DFT results

formula & space group & method & result \\
\hline
Ag23Au(PO4)8 & I-4, No. 82 & r2SCANh & magnetization M 0.00 Bohr magnetons per atom \\
Sc3InO2 & Pmmn, No. 59 & r2SCAN+rVV10 & B0 83 GPa \\
NaBa2Ta3O9 & P-3m1 & HSE06 & calculated energy band gap 0.00 eV \\
Eu4Sb2O & I4/mmm, No. 139 & r²SCAN & elongation of the crystal's equilibrium form 1; flatness of the equilibrium crystal habit 1.46; proportion of the equilibrium particle surface occupied by the dominant facet type 36 %; average surface energy of the equilibrium crystal shape 0.64 J m⁻²; 5 nm particle formation energy -1.661 eV per atom; sphericity of the equilibrium crystal shape 0.90 \\